First-principles data

GGA-PBE gives CoPtNi2 (R-3m) a Drude plasma energy (along c) of 5.153 eV, a resistivity times mean free path, ρλ (mean over directions) of 5.914 10⁻¹⁶ Ω m², a resistivity times mean free path, ρλ (in the basal plane) of 4.915 10⁻¹⁶ Ω m² and a resistivity times mean free path, ρλ (along c) of 9.960 10⁻¹⁶ Ω m².
rVV10 predicts that α-SnO (P4/nmm) has a shear modulus (Hill average) of 22.22 GPa, a Young's modulus (Hill average) of 56.11 GPa, an elastic constant C11 of 89.74 GPa, an elastic constant C12 of 80.42 GPa, an elastic constant C13 of 16.39 GPa and an elastic constant C33 of 33.25 GPa.
PET-OMat-S (machine-learned potential) gives HfTiS4 (Pc) (remark: without LO-TO splitting) a highest zone-center phonon of 375 cm⁻¹.
GGA-PBEsol predicts that ordered Ga0.2Al0.8P (Imm2) has a density of 2.707 g/cm³, a mean distance to the nearest neighbour of 2.365 Å, a lattice constant a of 3.867 Å, a lattice constant b of 19.32 Å, a lattice constant c of 5.461 Å and a mean distance from the P site to its 4 nearest neighbours of 2.366 Å.
GGA-PBEsol predicts that SrZrO3 (Imma) has a calculated smallest direct gap of 3.654 eV.
GGA-PBEsol predicts that HfSnO2 (P321) has a calculated band gap of 0.0 eV.
PET-OMat-S (machine-learned potential) predicts that CoPt3Cu2 (P3m1) (-4.5% biaxial strain in the (11-20) plane, other dimensions held) has an energy relative to the unstrained cell of 91.20 meV/atom and a mean in-plane stress, positive in tension of -26.66 GPa.
GGA-PBE predicts that In3Au5O4 (C2/m) (at 5 GPa) has a density of 11.68 g/cm³, a mean distance to the nearest neighbour of 2.221 Å and a mean distance from the Au site to its 2 nearest neighbours of 2.379 Å.
PBE+D3(BJ) predicts that Ta2WS6 (Cm) has a shortest distance from W to its first shell of neighbours of 2.418 Å and a longest distance from W to its first shell of neighbours of 2.422 Å.
AM05 gives IrCoNi2Si8 (Cm) (remark: doubtful: it includes the strain energy of another functional's geometry) a formation energy of -0.5 eV per atom.
GGA-PBEsol predicts that Sc3AlO6 (R3) has an elastic constant C33 of 268.5 GPa, an elastic constant C44 of 96.34 GPa, a Poisson's ratio (Hill average) of 0.292, a longitudinal speed of sound in a polycrystal of 8.915 km/s, a transverse speed of sound in a polycrystal of 4.829 km/s and an elastic Debye temperature of 726.5 K.
GGA-PBEsol gives Ta3Se8 (R-3) a calculated band gap of 0.0 eV.
Stillinger-Weber (force field) predicts that Zn2SeTe (P3m1) (-1% biaxial strain in the (11-20) plane) has a volume of 25 Å³ per atom.
LDA predicts that gamma-SnF2 (P4_12_12) (uniaxial strain ∥ [001]: +3%) has a hole mass (harmonic mean over directions) of 1.857 m_e.
GGA-PBEsol predicts that S (P3_221) has an elastic constant C33 of 119.6 GPa and an elastic constant C44 of 8.57 GPa.
PBE+D3(BJ) gives Ca3ZnCu2O6 (P2/m) a density of states within about 0.4 eV of the Fermi level of 0.147 states/eV per atom.
r²SCAN predicts that Ir2CoNi5Si8 (Pm) has a density of states within about 0.4 eV of the Fermi level of 0.298 states/eV per atom.
HSE gives PbTiO4 (Cmmm) a calculated smallest direct gap of 2.431 eV.
SevenNet-l3i5 (machine-learned potential) gives CrMoO6 (P4/n) (remark: doubtful: it relaxed to a cell whose proportions differ from the given one's by over 8%) a volume of 14 Å³ per atom.
GFN1-xTB (tight binding) gives Mo3VS7Se (Cm) (remark: doubtful: it relaxed to a cell whose proportions differ from the given one's by over 8%) a density of states within about 0.4 eV of the Fermi level of 0.436 states/eV per atom.
PBEsol+D3 gives Ag3Cu3N2 (P-4m2) a hole mass (harmonic mean over directions) of 0.249 m_e.
HSE06@PBE gives BrF3 (Cmc2_1) a calculated band gap of 3.9 eV.
vdW-DF-cx predicts that ordered LiTa0.5Nb0.5O3 (R3) (remark: doubtful) has an electron effective mass of 1.21 electron masses.
r2SCAN0 gives VF2 (P4_2/mnm) ((001)-plane biaxial strain: +0.5%) a magnetic moment of 1.0 μB per atom.